At the r2SCAN+D3(BJ) level, the (10$\bar{1}$1) face of magnesium hafnate [#148] (17.5 Å film) shows an E$_{vac}$ − E$_{CBM}$ of 2.18 eV. At the HSE06+D3 level, a sheet of Sn3Ge2S2Se8 [Cm] (2 layers) (remark: doubtful) shows an E$_{vac}$ − E$_{CBM}$ of 5.40 eV. At the DFT-HSE06 level, the (110) surface of InGa2As3 [C2221] (11.0 Å film) shows a theoretical minimum vertical band gap of 1.604 eV. At the DFT (LDA) level, the (010) surface of Sc3In2Te6 [C2/m] (12.3 Å film) shows a theoretical band gap of 0.00 eV. At the DFT-r2SCAN level, niobium replacing tantalum (site 1 of 3) in TaMoC$_2$ [#143] (1 in 9) shows a length of lattice vector a of 5.259 Å, a lattice constant c of 5.843 Å, a doped-site bond distance d$_{avg}$, averaged over the 6 nearest neighbours of 2.200 Å and a lattice volume change on a per-atom basis of 0.025 %. At the PET-OMAD-S (machine-learned potential) level, the (001) surface of LaPdSn2 [Cmcm] (9.3 Å film) shows a surface energy γ of 0.73 J m⁻². At the HISS level, the (11$\bar{2}$0) face of In$_2$Ga$_2$STe$_3$ [#160] (4.1 Å film) (remark: doubtful: it includes the strain energy of another functional's geometry) shows a surface energy γ of -0.01 J m⁻². According to DFT-HSE06, CaScAuTe3 [P21/m] has a theoretical band gap of 0.37 eV. At the HSEsol level, neutral antisite phosphorus on the gallium sublattice in GaAlPSb [#115] (32-atom cell) shows a theoretical HOMO-LUMO gap of 0.000 eV. At the rVV10 level, a 2D sheet of MoReS$_3$Te [#6] (3 layers) shows a theoretical band gap of 0.00 eV. At the DD-PBE0 level, K$_2$SiP$_2$ [#72] shows a theoretical max. energy gap near E$_F$ of 2.393 eV and a theoretical HOMO-LUMO gap of 2.393 eV. According to HISS, the (11$\bar{2}$0) face of dimolybdenum carbide [#166] (7.4 Å film) has a mean density of states in a window of roughly ±0.2 eV centred on E$_F$ of 0.491 states/eV per atom. At the DFT-PBEsol level, PbAl2SnO6 [Amm2] shows a crystal density of 7.008 g cm⁻³, a ⟨d$_{NN}$⟩ of 1.917 Å, a length of lattice vector a of 3.439 Å, a cell parameter along the b axis of 7.396 Å and a mean Al–neighbor distance (5 nearest neighbors) of 1.860 Å. According to optB88-vdW, a neutral Sn-on-Si antisite (site 4 of 5) in Sn2Si5C [Pm] (32-atom cell, from the pure elements) (remark: doubtful: it includes the strain energy of another functional's geometry) has a ΔE$_f$ of -0.53 eV. At the RPA@r2SCAN level, Al$_2$SbP [#115] shows a formation energy referenced to the F$\bar{4}$3m phases of AlP and AlSb of 74.03 meV/atom. According to DFT-HSE06, tin replacing zirconium (17-fold site) in Zr$_5$Ga$_3$O [#193] (1 in 20) (remark: doubtful: it includes the strain energy of another functional's geometry) has an energy of substitution of 1.88 eV.